Computed values

## In$_4$AsN$_3$ (Pm$\bar{3}$m, no. 221)
TPSS results
remark: doubtful: it includes the strain energy of another functional's geometry
ΔE$_{mix}$ vs. Fm$\bar{3}$m InN and Fm$\bar{3}$m InAs: 392.2 meV/atom